First-principles data

formula	space group	functional	volume [Å3/atom]
FrMnF₄	P4/n	r2SCAN+U	17.4
Ba4MgAg3	Pmm2	r2SCAN	38.5
PdPt₆Zn	P4/mmm	r2SCAN	15.0
TaFeNiPt	Pmmm	r2SCAN	13.6